First-principles data

With DFT (PBEsol), we obtain for Ti2ZrBa3O9 (P4mm) (-1.2% uniaxial strain along [100]) a direction-averaged hole mass mh (harmonic mean) of 1.387 m_0, a strain energy per atom of 1.346 meV atom⁻¹ and a longitudinal stress in uniaxial tension (+) or compression (−) of -2.515 GPa.

Calculations on FeMn2CSn (P4/mmm) (-1.5% uniaxial strain along [100]) with DFT (PBE) yield a c-axis length of 3.912 Å, a mass density of 8.500 g/cm^3, an average nearest-neighbor distance of 2.087 Å, a shortest center-to-vertex distance in the Sn coordination polyhedron of 2.721 Å, a first-shell Sn bond distance (max.) of 2.754 Å and a mean strain normal to the load axis of 0.230 %.

Calculations on KScSn2O6 (Amm2) with HSE03 yield a theoretical bandgap energy of 2.7 eV.

With GFN1-xTB (tight binding), we obtain for PtIr6 (R-3m) (+1% uniaxial strain along [0001]) a strain energy per atom of 0.901 meV atom⁻¹ and a longitudinal stress in uniaxial tension (+) or compression (−) of 1.924 GPa.

Calculations on Mn2ScInO6 (P-3m1) (-3.6% biaxial strain in the (0001) plane) with DFT (PBEsol) yield a net magnetization of 0.7 μ_B/atom.

Calculations on Ga2InBN4 (Cm) (at 20 GPa) with LAK yield a theoretical bandgap energy of 1.9 eV.

With DFT (r2SCAN), we obtain for WZrTe4 (Pc) a mass density of 7.716 g/cm^3, an average nearest-neighbor distance of 2.762 Å, a lattice parameter a of 6.926 Å, a b of 6.827 Å, a c-axis length of 7.268 Å and a lattice angle β of the conventional cell of 100.3 degrees.

Calculations on ReMoTe4 (P-6m2) with PBE+D3(BJ) yield a lattice parameter a of 3.537 Å, a c-axis length of 13.41 Å, a mass density of 9.055 g/cm^3 and an average nearest-neighbor distance of 2.706 Å.

Calculations on a freestanding sheet of ScIn2SbSe2Te4 with DFT (PBE) yield an average nearest-neighbor distance of 2.852 Å, a vertical distance between the top and bottom atoms of 7.030 Å, a lattice parameter a of 4.163 Å, a b of 7.247 Å and a mean distance between the In site and its first-shell neighbors of 2.858 Å.

Calculations on W3NbSe8 (Pmm2) (-1% uniaxial strain along [100]) with PBE+D3(BJ) yield a cell volume per atom of 20 Å³/atom.

With DFT-LDA, we obtain for 2H-SiGe (-1% uniaxial strain along [1-100]) a cell volume per atom of 20 Å³/atom.

Calculations on MnHgTe2 (Cm) (on the lattice of CdMnTe2) with DFT (PBEsol) yield an average nearest-neighbor distance of 2.700 Å and a Hg-site bond length averaged over the 4 nearest neighbours of 2.805 Å.

Calculations on calcite-type GaBO3 (R-3c) (+2.4% biaxial strain in the (0001) plane, other dimensions held) with DFT (r2SCAN) yield a strain energy per atom of 17.70 meV atom⁻¹ and an avg. in-plane stress (+ = tension) of 13.39 GPa.

Calculations on VNbO5 (Pm) (+1.6% biaxial strain in the (001) plane, other dimensions held) with DFT (PBE) yield a direction-averaged hole mass mh (harmonic mean) of 2.044 m_0.

With DFT (PBEsol), we obtain for Ti3InO6 (R3) a heat of formation of -2.6 eV per atom.

Experiment gives ScN (Fm-3m) a Debye temperature of 721 K. Calculations on rock-salt scandium nitride (Fm-3m) with PET-OMat-S (machine-learned potential) yield a longitudinal sound speed in the polycrystalline material of 9.683 km/s, a transverse acoustic velocity vT in polycrystalline form of 5.979 km/s and a Debye temperature derived from elastic moduli of 869.1 K.

With DFT (PBE), we obtain for CoMnNbSc (P4mm) (on the lattice of ScVMnCo) an average Fermi velocity of 2.836 10⁵ m/s.

With r2SCAN+rVV10, we obtain for Al2SbBr (P-6m2) a near-Fermi-level density of states (DOS, window half-width ≈ 0.2 eV) of 0.208 states/eV per atom.

Calculations on Ti4H5 (P-42m) (+3% biaxial strain in the (001) plane, other dimensions held) with SCAN yield a near-Fermi-level density of states (DOS, window half-width ≈ 0.2 eV) of 0.561 states/eV per atom.

As measured, ScAl3 (Pm-3m) has a = 4.104 Å (cubic) and a density of 3.032 g/cm³ (X-ray density). With DFT (PBE), we obtain for L12 scandium trialuminide (Pm-3m) a lattice parameter a of 4.106 Å, a mass density of 3.020 g/cm^3, an average nearest-neighbor distance of 2.903 Å, a shortest center-to-vertex distance in the Sc coordination polyhedron of 2.903 Å and a first-shell Sc bond distance (max.) of 2.903 Å.

Calculations on Ta2LiCsO6 (Amm2) with DFT (r2SCAN) yield a theoretical min. direct gap of 3.610 eV.

With PBE+D3, we obtain for tricadmium silicate (Cd3SiO5) (P4/nmm) (+1% biaxial strain in the (001) plane) (remark: doubtful) a direction-averaged hole mass mh (harmonic mean) of 1.152 m_0.

With PBE+U, we obtain for Nb2CoKO7 (Pmc2_1) a cell volume per atom of 14 Å³/atom.

With GFN1-xTB (tight binding), we obtain for Si2CGe (P-4m2) (+2% biaxial strain in the (001) plane) a near-Fermi-level density of states (DOS, window half-width ≈ 0.2 eV) of 0.074 states/eV per atom, a strain energy per atom of 7.933 meV atom⁻¹ and an avg. in-plane stress (+ = tension) of 3.920 GPa.

Calculations on SnZnLa6C2 (P4/mmm) with DFT (PBEsol) yield a near-Fermi-level density of states (DOS, window half-width ≈ 0.2 eV) of 0.949 states/eV per atom.

Calculations on La3Ti2AlO9 (P4/mmm) (at 16 GPa) with DFT-LDA yield a lattice parameter a of 3.755 Å, a c-axis length of 11.26 Å, a mass density of 7.146 g/cm^3, an average nearest-neighbor distance of 2.012 Å and an Al-site bond length averaged over the 6 nearest neighbours of 1.849 Å.

Calculations on Ge5Sn3 (P3m1) (-3% biaxial strain in the (11-20) plane) with PBE+D3 yield a theoretical bandgap energy of 0.0 eV.

Calculations on double perovskite Cs2AgInF6 (Fm-3m) with DFT (r2SCAN) yield an electron band mass of 0.45 m_0.

With TPSS, we obtain for potassium (K) (Im-3m) a near-Fermi-level density of states (DOS, window half-width ≈ 0.2 eV) of 0.783 states/eV per atom and an average Fermi velocity of 8.016 10⁵ m/s.

With RPBE, we obtain for Ge4S2SeTe (Cm) (+1.5% uniaxial strain along [001]) (remark: doubtful: it relaxed to a cell whose proportions differ from the given one's by over 8%) a cell volume per atom of 26 Å³/atom.

With DFT (PBEsol), we obtain for indium bismuthide (InBi) (P4/nmm) (-2.4% uniaxial strain along [001]) (remark: doubtful) a near-Fermi-level density of states (DOS, window half-width ≈ 0.2 eV) of 0.320 states/eV per atom.

Calculations on Ag4Sc (I4/m) (at 2 GPa) with DFT (PBEsol) yield a volume strain εV of -1.691 %.